Q: What does PBEsol+DMFT give for WRu5 in P-62m?
A: The largest persistent d-electron local moment in the paramagnet is 0.095 μB, the instantaneous d-shell moment (maximum over sites) is 1.566 μB and the quasiparticle mass enhancement factor m*/m_b is 1.151.

Q: What does PBEsol+DMFT give for platinum at the nickel position (PtNi) in tetragonal Ni4Co4Fe in I4/mmm (on 1 of 12 sublattice sites)?
A: The largest persistent d-electron local moment in the paramagnet is 2.328 μB and the instantaneous d-shell moment (maximum over sites) is 2.655 μB.

Q: What does PBEsol+DMFT give for monoclinic Al3ZnTi2 in P2/m?
A: The largest persistent d-electron local moment in the paramagnet is 0.155 μB, the instantaneous d-shell moment (maximum over sites) is 1.661 μB and the quasiparticle mass enhancement factor m*/m_b is 1.167.

Task: estimate the PBEsol+DMFT result for a (001) thin film of SnTiZr (~8 Å thick, indexed on the ordered crystal's axes).
Answer: largest persistent d-electron local moment in the paramagnet 0.435 μB, instantaneous d-shell moment (maximum over sites) 1.682 μB and quasiparticle mass enhancement factor m*/m_b 1.246